Calculated properties

Q: What does r2SCAN give for NiMnSe2 [P-3m1]?
A: The vibrational free energy (50 K) is 26 meV/atom, the vibrational free energy (100 K) is 22 meV/atom, the vibrational free energy (200 K) is 2 meV/atom, the vibrational free energy (298 K) is -30 meV/atom, the vibrational free energy (600 K) is -172 meV/atom and the vibrational free energy (1000 K) is -420 meV/atom.

Task: estimate the r2SCAN result for MoGdO4F [P21/c].
Answer: vibrational free energy (50 K) 65 meV/atom, vibrational free energy (100 K) 63 meV/atom, vibrational free energy (200 K) 51 meV/atom, vibrational free energy (298 K) 32 meV/atom, vibrational free energy (600 K) -64 meV/atom and vibrational free energy (1000 K) -247 meV/atom

Task: estimate the r2SCAN result for KCO2N3 [P21/c].
Answer: vibrational free energy (50 K) 105 meV/atom, vibrational free energy (100 K) 102 meV/atom, vibrational free energy (200 K) 88 meV/atom, vibrational free energy (298 K) 68 meV/atom, vibrational free energy (600 K) -24 meV/atom and vibrational free energy (1000 K) -194 meV/atom

Task: estimate the r2SCAN result for CuYSe2 [C2/m].
Answer: vibrational free energy (50 K) 25 meV/atom, vibrational free energy (100 K) 20 meV/atom, vibrational free energy (200 K) -3 meV/atom, vibrational free energy (298 K) -37 meV/atom, vibrational free energy (600 K) -185 meV/atom and vibrational free energy (1000 K) -441 meV/atom

Task: estimate the r2SCAN result for Mn2Fe(CN)6 [P-31m].
Answer: vibrational free energy (50 K) 105 meV/atom, vibrational free energy (100 K) 104 meV/atom, vibrational free energy (200 K) 96 meV/atom, vibrational free energy (298 K) 80 meV/atom, vibrational free energy (600 K) 2 meV/atom and vibrational free energy (1000 K) -151 meV/atom

Task: estimate the r2SCAN result for InSbO4 [P21/c].
Answer: vibrational free energy (50 K) 70 meV/atom, vibrational free energy (100 K) 69 meV/atom, vibrational free energy (200 K) 61 meV/atom, vibrational free energy (298 K) 45 meV/atom, vibrational free energy (600 K) -37 meV/atom and vibrational free energy (1000 K) -201 meV/atom

Task: estimate the r2SCAN result for Zr2O(PO4)2 [Cmce].
Answer: vibrational free energy (50 K) 90 meV/atom, vibrational free energy (100 K) 88 meV/atom, vibrational free energy (200 K) 81 meV/atom, vibrational free energy (298 K) 67 meV/atom, vibrational free energy (600 K) -6 meV/atom and vibrational free energy (1000 K) -155 meV/atom

Q: What does r²SCAN+U give for Ag2CuFeO4 [P2/m]?
A: The vibrational free energy (50 K) is 57 meV/atom, the vibrational free energy (100 K) is 55 meV/atom, the vibrational free energy (200 K) is 44 meV/atom, the vibrational free energy (298 K) is 24 meV/atom, the vibrational free energy (600 K) is -73 meV/atom and the vibrational free energy (1000 K) is -259 meV/atom.

Task: estimate the r2SCAN result for MoFeSi [F-43m].
Answer: vibrational free energy (50 K) 52 meV/atom, vibrational free energy (100 K) 51 meV/atom, vibrational free energy (200 K) 42 meV/atom, vibrational free energy (298 K) 25 meV/atom, vibrational free energy (600 K) -68 meV/atom and vibrational free energy (1000 K) -248 meV/atom

Q: What does r2SCAN give for Zn2Ba2O2TeSe [P3m1]?
A: The vibrational free energy (50 K) is 32 meV/atom, the vibrational free energy (100 K) is 27 meV/atom, the vibrational free energy (200 K) is 6 meV/atom, the vibrational free energy (298 K) is -27 meV/atom, the vibrational free energy (600 K) is -168 meV/atom and the vibrational free energy (1000 K) is -413 meV/atom.

Task: estimate the r2SCAN result for V8C7 [P4332].
Answer: vibrational free energy (50 K) 84 meV/atom, vibrational free energy (100 K) 84 meV/atom, vibrational free energy (200 K) 79 meV/atom, vibrational free energy (298 K) 69 meV/atom, vibrational free energy (600 K) 4 meV/atom and vibrational free energy (1000 K) -134 meV/atom

Q: What does r2SCAN give for MgCuAs2O7 [P21/c]?
A: The vibrational free energy (50 K) is 75 meV/atom, the vibrational free energy (100 K) is 74 meV/atom, the vibrational free energy (200 K) is 65 meV/atom, the vibrational free energy (298 K) is 49 meV/atom, the vibrational free energy (600 K) is -34 meV/atom and the vibrational free energy (1000 K) is -199 meV/atom.

Q: What does r²SCAN+rVV10 give for ZnBa2S3 [Pnma]?
A: The vibrational free energy (50 K) is 29 meV/atom, the vibrational free energy (100 K) is 25 meV/atom, the vibrational free energy (200 K) is 4 meV/atom, the vibrational free energy (298 K) is -28 meV/atom, the vibrational free energy (600 K) is -168 meV/atom and the vibrational free energy (1000 K) is -413 meV/atom.

Q: What does r2SCAN give for W2LuLiO8 [P2/c]?
A: The vibrational free energy (50 K) is 71 meV/atom, the vibrational free energy (100 K) is 69 meV/atom, the vibrational free energy (200 K) is 60 meV/atom, the vibrational free energy (298 K) is 43 meV/atom, the vibrational free energy (600 K) is -44 meV/atom and the vibrational free energy (1000 K) is -214 meV/atom.

Q: What does r²SCAN+rVV10 give for CuSrSbSe3 [P21/m]?
A: The vibrational free energy (50 K) is 20 meV/atom, the vibrational free energy (100 K) is 13 meV/atom, the vibrational free energy (200 K) is -14 meV/atom, the vibrational free energy (298 K) is -52 meV/atom, the vibrational free energy (600 K) is -216 meV/atom and the vibrational free energy (1000 K) is -492 meV/atom.

Task: estimate the r²SCAN+U result for dwornikite (NiSO4·H2O).
Answer: vibrational free energy (50 K) 142 meV/atom, vibrational free energy (100 K) 141 meV/atom, vibrational free energy (200 K) 135 meV/atom, vibrational free energy (298 K) 124 meV/atom, vibrational free energy (600 K) 62 meV/atom and vibrational free energy (1000 K) -66 meV/atom